| formula | case | theory | remark | ΔE_ads for the molecularly adsorbed state (negative = stable) [eV] |
|---|---|---|---|---|
| amorphous SiO2 with 4.1 OH per nm² | CF3COOH adsorbed, 1.45 nm² cell | ωB97M-V//r2SCAN+rVV10 | not checked against measurements; one patch of a glass that a learned potential made; the slab has a lower form | -0.98 |